DFT results

At the vdW-DF-cx level, the RuNiAl2(110) surface in No. 123 (film thickness 8.5 Å) shows a DOS within ~0.2 eV of EF of 0.540 states/eV per atom.
At the PBE+D3(BJ) level, the Ge2SiC(11-20) surface in No. 156 (film thickness 5.4 Å) shows a DOS within ~0.2 eV of EF of 0.597 states/eV per atom.
According to PBE, the C54-titanium disilicide(001) surface (film thickness 4.3 Å) has a DOS within ~0.2 eV of EF of 0.780 states/eV per atom.
According to PBEsol, PTaC2 in No. 160 has a DOS within ~0.2 eV of EF of 0.730 states/eV per atom and a mean magnitude of the group velocity on the Fermi surface of 2.581 10⁵ m/s.
At the PBEsol level, the (100) surface of Ti2GeSi3 in C2 (8.5 Å film) shows a DOS within ~0.2 eV of EF of 0.492 states/eV per atom.
At the PBEsol level, Ga3NSb2 in I-4m2 shows a DOS within ~0.2 eV of EF of 0.317 states/eV per atom.
At the LDA level, the (10-10) face of moncheite (platinum ditelluride) (film thickness 10.5 Å) shows a DOS within ~0.2 eV of EF of 0.350 states/eV per atom.
According to LDA, the TiVN2(110) surface in No. 123 (film thickness 6.2 Å) has a DOS within ~0.2 eV of EF of 0.659 states/eV per atom, a degree of spin polarisation around EF of 19.43 % and a highest spin moment of any atom of 0.519 μ_B.
At the r2SCAN+D3(BJ) level, HfRh3 in No. 221 shows a DOS within ~0.2 eV of EF of 0.795 states/eV per atom and a mean magnitude of the group velocity on the Fermi surface of 4.712 10⁵ m/s.
At the LDA level, the MoGeSi(100) surface in No. 107 (film thickness 4.9 Å) shows a DOS within ~0.2 eV of EF of 0.571 states/eV per atom.
At the PBE level, the (010) surface of MnNiP in Pnma (6.9 Å film) shows a DOS within ~0.2 eV of EF of 0.802 states/eV per atom, a degree of spin polarisation around EF of -19.46 % and a highest spin moment of any atom of 3.325 μ_B.
At the optB86b-vdW level, the (110) surface of Ru2PtNi in Pmmm (8.7 Å film) shows a DOS within ~0.2 eV of EF of 1.601 states/eV per atom.
According to WC, a slab model of the (0001) surface of Ni (nickel) (approximately 8 Å thick, with Cu on the outermost Ni sites) has a DOS within ~0.2 eV of EF of 1.127 states/eV per atom, a degree of spin polarisation around EF of -66.20 % and a highest spin moment of any atom of 0.527 μ_B.
According to LDA, a slab model of the (110) surface of CuAl (roughly 10 angstroms thick) has a DOS within ~0.2 eV of EF of 0.327 states/eV per atom.
At the LDA level, NbMn in No. 65 shows a DOS within ~0.2 eV of EF of 1.139 states/eV per atom, a mean magnitude of the group velocity on the Fermi surface of 3.745 10⁵ m/s, a degree of spin polarisation around EF of 29.21 % and a highest spin moment of any atom of 0.529 μ_B.
At the PBEsol level, the TiNbCu2(100) surface in No. 10 (film thickness 14.4 Å) shows a DOS within ~0.2 eV of EF of 0.978 states/eV per atom.
At the PBEsol level, the Ti2GaAl(110) surface in No. 47 (film thickness 9.3 Å) shows a DOS within ~0.2 eV of EF of 1.124 states/eV per atom.
According to LDA, a slab model of the (100) surface of WRuO4 (film thickness ca. 10 Å, Miller indices {110} referred to the underlying tetragonal lattice) has a DOS within ~0.2 eV of EF of 0.656 states/eV per atom.
According to LDA, the CaBe2Ge2(100) surface in No. 129 (film thickness 6.1 Å) (remark: doubtful: the k-mesh, or the interpolation on it, may be too coarse) has a DOS within ~0.2 eV of EF of 0.476 states/eV per atom.
According to PBE, the (001) face of FeF2 (iron(II) fluoride) in No. 136 (film thickness 4.2 Å) (remark: not the ground state) has a DOS within ~0.2 eV of EF of 0.711 states/eV per atom, a degree of spin polarisation around EF of -100 % and a highest spin moment of any atom of 3.783 μ_B.
At the PBE level, PtPdSi2 in No. 26 shows a DOS within ~0.2 eV of EF of 0.239 states/eV per atom.
According to PW91, rocksalt niobium monocarbide in No. 225 has a DOS within ~0.2 eV of EF of 0.372 states/eV per atom and a mean magnitude of the group velocity on the Fermi surface of 8.008 10⁵ m/s.
According to PBEsol, the NbGeCSi(11-20) surface in No. 156 (film thickness 5.5 Å) (remark: doubtful) has a DOS within ~0.2 eV of EF of 0.335 states/eV per atom.
According to PBEsol, the (110) surface of B2 HfCo in Pm-3m (13.2 Å film) (remark: not the ground state) has a DOS within ~0.2 eV of EF of 0.786 states/eV per atom, a degree of spin polarisation around EF of 3.31 % and a highest spin moment of any atom of 0.698 μ_B.
According to PBEsol, the AuAg3(11-20) surface in No. 166 (film thickness 5.8 Å) (remark: doubtful) has a DOS within ~0.2 eV of EF of 0.408 states/eV per atom.
According to optB88-vdW, the HfNiSi4(11-20) surface in No. 166 (film thickness 5.5 Å) has a DOS within ~0.2 eV of EF of 0.508 states/eV per atom.
According to PBEsol, the Ru3Ga(100) surface in No. 139 (film thickness 5.6 Å) has a DOS within ~0.2 eV of EF of 1.537 states/eV per atom.
At the rSCAN level, Ge2P2Te in No. 164 shows a DOS within ~0.2 eV of EF of 0.411 states/eV per atom.
According to PBEsol, the MnP-type platinum monogermanide(001) surface in No. 62 (film thickness 9.1 Å) has a DOS within ~0.2 eV of EF of 0.438 states/eV per atom.
At the PBEsol level, the Hf2ZrCN2(010) surface in No. 44 (film thickness 9.1 Å) shows a DOS within ~0.2 eV of EF of 0.216 states/eV per atom.
According to PBEsol+SOC, the (111) face of Pd (palladium) (film thickness 4.5 Å) has a DOS within ~0.2 eV of EF of 2.221 states/eV per atom.
According to PBEsol, the (100) surface of Cr2PAs in Pmn21 (9.3 Å film) (remark: doubtful) has a DOS within ~0.2 eV of EF of 0.975 states/eV per atom.